crystal & system & theory & remark & result \\
\hline
In-Ga-Zn oxide (amorphous, 1:1:4 metal atomic ratio) & O atom (bonded to 1 Ga and 2 Zn at 1.82 to 1.96 Å), undefected host, quenched structure no. 6 & LAK on r2SCAN geometries & such values missed their lab check; a learned potential made the glass & quadrupole coupling C_Q of ¹⁷O 4.07 MHz \\
reaction NiCp(NO)(g) + 23/2 O3(g) → Ni(s) + 5 CO2(g) + 1/2 N2(g) + 23/2 O2(g) + 5/2 H2O(g) & - & CCSD(T) with measured sublimation enthalpies & - & reaction enthalpy at 298 K -45.98 eV \\
the transition state for diffusion of H into the Sc-terminated ScSi(010) surface & axes c < a < b, the most weakly bound atom of an adsorbed layer of 10.3 H atoms/nm² (6 per cell), with the others left on the surface, between its most stable site up to 2.15 Å deep and that 2.15 to 4.3 Å deep & rev-vdW-DF2 & - & vibrational frequency of H in the fixed host (lower of two modes across the path) 1086 cm⁻¹; vibrational frequency of H in the fixed host (higher of two modes across the path) 1590 cm⁻¹ \\
In-Ga-Zn oxide (amorphous, 3:1:1 metal atomic ratio) & O atom (neighbours Ga at 1.90 Å (which has 5 O), In at 2.17 Å (6 O), In at 2.23 Å (4 O), In at 2.41 Å (5 O); 2.73 Å from the defect) at interstitial H (charge -1; as H on metal; nearest metals Zn at 1.7 Å, In at 1.8 Å, Zn at 2.8 Å, Ga at 3.1 Å and In at 3.2 Å) & r2SCAN ΔSCF & not checked against measurements; a learned potential made the glass; usually not the lowest form at this charge; without the cell's charged background, about 0.2 eV higher per unit of positive charge & core-level O 1s binding-energy shift (relative to its element's mean in the defect-free film) -0.04 eV \\
pristine (111) facet of Ir & ordered monolayer of the alkyne C10H18 (R-C≡CH → RCC* + ½ H2, R = octyl), molecular coverage 5.24 nm⁻², 1 per periodic cell & rev-vdW-DF2 & this kind of calculation missed its lab check; such tilts were far too large & tilt of the tails from the surface normal 5 degrees \\
(001) surface of anatase TiO$_{2}$, initially bare, after O→S exchange of 0.8 per square nanometre & in-plane supercell area: 1.28 nm2 & r2SCAN+rVV10 & the starting surface has a lower form & shift of the vacuum level from the unmodified surface (against the potential deep in the slab) 0.34 eV \\
amorphous Ga-Zn-O with Ga:Zn = 2:1 & O atom (of a hydroxyl; neighbours Ga at 1.85 Å (which has 4 O), Ga at 1.87 Å (4 O); H at 1.053 Å; 1.05 Å from the defect) at interstitial H (charge +1; as a hydroxyl; nearest metals Ga at 2.2 Å, Ga at 2.4 Å, Ga at 2.6 Å, Ga at 3.1 Å and Zn at 3.3 Å) & LAK ΔSCF on r2SCAN geometries & a learned potential made the glass; without the cell's charged background, about 0.2 eV higher per unit of positive charge & core-level O 1s binding-energy shift (relative to its element's mean in the defect-free film) 1.23 eV \\
isolated Mn_ad on Ti(0001) (biaxial tension, ε = 3%) & - & transition-state theory on PBEsol & not checked against measurements; a lower route may have been missed; functionals disagree on its spin & rate per path of hopping in the easiest direction (25 °C) 4.4e+07 s⁻¹; rate per path of hopping in the easiest direction (100 °C) 3.9e+08 s⁻¹; rate per path of hopping in the easiest direction (250 °C) 4.8e+09 s⁻¹; rate per path of hopping in the easiest direction (400 °C) 1.9e+10 s⁻¹ \\
Si(100)-(2×1), with one I on each dimer atom & etch step (*Si)2(*SiI)SiI + H2O(g) + H2O(g) → (*Si)2(*SiI)Si(OH) + HI(g) + H2O(g) (H2O replacing I, with a second H2O as the proton's relay), 1.18 nm² cell & HSE06-D3(BJ)//r2SCAN+rVV10 with a ωB97M-V cluster correction & r2SCAN+rVV10 missed its lab check on barriers; a higher saddle may lie on the way; includes the strain of a crowded layer & activation barrier (from the adsorbed state) 1.21 eV; transition-state energy (relative to the separated reactants) 0.65 eV \\
bixbyite indium oxide & N$_{O}$-Zn$_{In}$ associate, charge +1, spin 1/2, on the In site with 6 O at a mean 2.19 Å, about C1 symmetry, nucleus: Zn with 5 O at 2.02 to 2.15 Å, part of the defect, 2.34 Å from the atom with the most spin & r2SCAN on HSE06 geometries & - & quadrupole coupling eQVzz/h of ⁶⁷Zn 24.8 MHz; net spin on the atom (in its Voronoi cell) 0.017 electrons \\
amorphous As2Se3 & reaction Se-Se + HF → Se-F + H-Se of one molecule with one Se-Se bond, at one 2.35 Å bond picked for a low transition state, with the attacked Se bonded to 1 Se and 1 As, and the leaving Se to 1 Se and 1 As at an angle of 92° to the bond & r2SCAN+rVV10 & a learned potential made the glass; other bonds change too; the highest of 2 saddles; the attacked bond doesn't fully break; a higher saddle may lie on the way & zero-point correction to the transition-state energy (relative to the free gas and the empty glass) -0.03 eV \\
bare AlN(10-10) & etch step CCl4(g) → CCl3 (on 2 Al) + Cl (on 1 Al), where the CCl3 is held only through its Cl, with no bond from its C to the surface (CCl4 breaking its C-Cl bond), 0.93 nm² cell & RPBE//r2SCAN+rVV10 & not checked against measurements; a far lower form of the product probably exists & reaction energy (from the separated reactants to the product) -0.05 eV \\